| formula | system | theory | remark | energy relative to the main interface site (in place of Si, in the interior of Si) [eV] | energy relative to the main interface site (in place of Ni, in the first atomic layer of NiSi) [eV] | energy relative to the main interface site (in place of Ni, in the fourth atomic layer of NiSi) [eV] | energy relative to the main interface site (in place of Ni, in the interior of NiSi) [eV] |
|---|---|---|---|---|---|---|---|
| Pt-for-Ni substitution at the NiSi/Si interface, NiSi(100) ∥ Si(111) | 1.3×10¹⁴/cm² | r2SCAN | the contact is strongly strained; an idealized interface; this method failed its lab check | 2.42 | 0.00 | 0.39 | 0.67 |